DFT results

C3 K2 N4 O5 (space group P2_1/c, No. 14) by r2SCAN meta-GGA -> electron band mass 6.30 mₑ
Ag1 Ga2 La3 (space group P4/mmm, No. 123) by r2SCAN meta-GGA -> real part ε_1 of the complex permittivity for 633 nm light -6.5, imaginary dielectric function ε_2(633 nm) 21
Au1 Ba1 Cu1 Ge2 (space group I-4m2, No. 119) by r2SCAN meta-GGA -> ρλ product along the least favorable axis 16.0 ×10⁻¹⁶ Ω m²
Ca4 Mg1 Sr3 (space group P4/mmm, No. 123) by r2SCAN meta-GGA -> stiffness coefficient c11 26.8 GPa, stiffness coefficient c12 9.2 GPa, stiffness coefficient c13 13.6 GPa, stiffness coefficient c33 20.7 GPa, stiffness coefficient c44 13.6 GPa, stiffness coefficient c66 8.9 GPa
MgMo4Ir5 (space group P4/mmm) by r2SCAN meta-GGA -> optical reflectivity R at 450 nm 62 %, optical reflectivity R at 550 nm 63 %, optical reflectivity R at 633 nm 63 %, optical reflectivity R at 650 nm 63 %
C6 La3 Mn2 (space group P6_3/m, No. 176) by r2SCAN meta-GGA -> La 5d orbital occupancy per atom 1.9, centroid of the occupied La 5d PDOS (E_F = 0) -3.23 eV, La 4f orbital occupancy per atom 0.2, centroid of the occupied La 4f PDOS (E_F = 0) -2.18 eV, Mn 3d orbital occupancy per atom 5.6, centroid of the occupied Mn 3d PDOS (E_F = 0) -2.68 eV
Ag1 La2 Pd1 (space group P2_1/m, No. 11) by r2SCAN meta-GGA -> formation energy -0.54 eV/atom
RbKAg2Po2 (space group P-3m1) by r²SCAN+rVV10 -> shortest Ag–Po bond length 2.84 Å, shortest K–Ag bond length 3.65 Å, shortest Rb–Po bond length 3.81 Å
La2Pd4PtGe3 (space group P-4m2) by r2SCAN meta-GGA -> electronic density of states at the Fermi level N(E_F) 0.55 per eV per atom
Al3 Pd4 Y1 (space group R-3m, No. 166) by r2SCAN meta-GGA (remark: metallic, and in good metals electrons carry most of the heat) -> B/G 2.31, v_l 5.10 km s⁻¹, v_t 2.67 km s⁻¹, Debye-averaged speed of sound 2.99 km s⁻¹, Debye temperature 348 K, theoretical minimum κ_L 0.89 W/(m·K)
Ac1 Ag1 Se3 Sr1 (space group P2_1/m, No. 11) by r²SCAN+rVV10 -> Bader volume averaged over Ag sites 20.4 Å³, Bader volume averaged over Sr sites 20.1 Å³, Bader volume averaged over Ac sites 25.3 Å³, Bader volume averaged over Se sites 37.0 Å³
Ca6 N2 Si5 (space group Pmmn, No. 59) by r2SCAN meta-GGA -> ρλ product along the least favorable axis 949 ×10⁻¹⁶ Ω m²